Q: What does r²SCAN+rVV10 give for (cyclopentadienyl)tris(dimethylamido)hafnium adsorbed on a full inhibitor layer of benzenethiol (bound by PhSH → C6H5S* + ½ H2; 2.0 per nm²) on clean W(110) (simulation cell cross-section 1.48 nm²) (remark: not checked against measurements)?
A: The non-dissociative adsorption energy (negative if bound) is -0.91 eV.

Q: What does r²SCAN+rVV10 give for the reaction Ru(tmm)(CO)3 → Ru(tmm)(CO)2* + CO* (Ru(tmm)(CO)3 = tricarbonyl(trimethylenemethane)ruthenium) at a full inhibitor layer of 1,3-diisopropylimidazol-2-ylidene (bound by IiPr → IiPr*; 1.3 per nm²), less one molecule per cell, on clean Cu(111) (simulation cell cross-section 1.48 nm²)?
A: The Bader charge of the reacting Cu atom at the transition state is 0.15 e, the Bader charge of the reacting Ru atom at the transition state is 0.63 e and the Bader charge of the reacting C atom at the transition state is 0.71 e.

Q: What does transition-state theory on rev-vdW-DF2//r²SCAN+rVV10 give for the reaction O-H* + SiPh(OMe)3 → O-SiPh(OMe)2* + MeOH (SiPh(OMe)3 = trimethoxy(phenyl)silane) on amorphous Al2O3 with 7.2 OH/nm² (A = 2.22 nm², P = 10 Pa) (remark: this method missed its lab check on sticking probabilities; a higher saddle may lie on the way; an unconfirmed saddle; from a constrained structure, not a true saddle; one patch of a glass that a learned potential made; the saddle may be that of another motion; the slab has a lower form)?
A: The Arrhenius E_a of the reaction from the adsorbed state at 250 °C is 1.12 eV, the log k (base 10, k in s⁻¹) for the surface reaction from the adsorbed state at 250 °C is 1.2, the decadic logarithm of the reverse reaction rate constant, k in s⁻¹, at 250 °C is 0.5 and the log10 γ (γ = reaction probability per collision) at 250 °C is -6.7.

Task: estimate the ωB97M-V//r²SCAN+rVV10 result for the reaction [C4H9S]* + LaCp3 → C5H5* + [C4H9S]La(C5H5)2* (LaCp3 = tris(cyclopentadienyl)lanthanum) at a full inhibitor layer of butanethiol (bound by BuSH + OH* → C4H9S* + H2O; 3.3 per nm²) on amorphous HfO2 with 6.7 OH/nm² (simulation cell cross-section 1.19 nm²) (remark: not checked against measurements; one patch of a glass that a learned potential made).
Answer: ΔE, separated reactants → separated products 1.76 eV

Q: What does transition-state theory on optB88-vdW//r²SCAN+rVV10 give for the reaction O-H* + Ru(EtCp)2 → O-Ru(EtCp)* + EtCpH (Ru(EtCp)2 = bis(ethylcyclopentadienyl)ruthenium) at a full inhibitor layer of trimethoxy(propyl)silane (bound by Si(nPr)(OMe)3 + H* → SiC5H13O2* + CH4O; 2.8 per nm²), less one molecule per cell, on amorphous SiO2 with 4.1 OH/nm² (A = 1.45 nm², P = 10 Pa) (remark: not checked against measurements; one patch of a glass that a learned potential made; the slab has a lower form; with estimated vibrations)?
A: The log10 of the site-normalised net rate (s⁻¹) at 150 °C, parallel reactions not considered is -17.3 and the log10 of the site-normalised net rate (s⁻¹) at 250 °C, parallel reactions not considered is -14.5.

Q: What does transition-state theory on HSE06-D3(BJ)//r²SCAN+rVV10 give for the reaction Si-H* + MoOCl4 → Si-MoOCl3* + HCl on Si(110) at 1 ML H coverage (one H on every top-layer Si) (A = 1.25 nm², P = 10 Pa) (remark: not checked against measurements; its electronic state is in doubt)?
A: The E_a for desorption of the gaseous product (Arrhenius, 250 °C) is 0.18 eV and the log10 k_des (k_des in s⁻¹) for the gaseous product at 250 °C is 12.4.

Task: estimate the optB88-vdW//r²SCAN+rVV10 result for the reaction C5H9O2* + H2O → tBuCOOH + OH* at a full inhibitor layer of pivalic acid (bound by tBuCOOH → C5H9O2* + ½ H2; 3.8 per nm²) on clean Ru(0001) (simulation cell cross-section 1.57 nm²) (remark: r2SCAN+rVV10 missed its lab check on layers' densities and losses).
Answer: transition-state energy relative to the adsorbed state 0.81 eV, TS energy relative to separated reactants -0.13 eV, E(adsorbed products) − E(separated reactants) -0.16 eV, ΔE, separated reactants → separated products 1.05 eV, ΔE_rxn (separated reactants → separated products, surface annealed) 0.82 eV and by-product desorption energy 1.21 eV

Q: What does r²SCAN+rVV10 give for the reaction Mo(cht)(CO)3 → C10H7MoO3* + H* (by C-H scission, on the surface's metal atoms; Mo(cht)(CO)3 = tricarbonyl(cycloheptatriene)molybdenum) at a full inhibitor layer of trimethoxy(propyl)silane (bound by Si(nPr)(OMe)3 → SiC5H13O2* + CH3O*; 1.7 per nm²), less one molecule per cell, on bare (100) face of TiN (simulation cell cross-section 1.78 nm²) (remark: not checked against measurements; from a constrained structure, not a true saddle)?
A: The TS energy relative to separated reactants is -0.12 eV, the transition-state energy relative to the adsorbed state is 1.89 eV and the ΔE_TS, inhibited minus uninhibited surface, each at its best site is 0.59 eV.

Task: estimate the transition-state theory on rev-vdW-DF2//r²SCAN+rVV10 result for (1,3-cyclohexadiene)(p-cymene)ruthenium adsorbed on clean Mo(110) (simulation cell cross-section 1.12 nm²) (remark: this method missed its lab check on desorption; crowded by its periodic images; the adsorbed molecule has a nearly broken bond).
Answer: Arrhenius activation energy for molecular desorption (250 °C) 5.03 eV, log10 of the rate coefficient for molecular desorption in s⁻¹ at 150 °C -39.6, log10 of the rate coefficient for molecular desorption in s⁻¹ at 250 °C -28.2, log10 of the rate coefficient for molecular desorption in s⁻¹ at 350 °C -20.4 and log10 of the rate coefficient for molecular desorption in s⁻¹ at 450 °C -14.8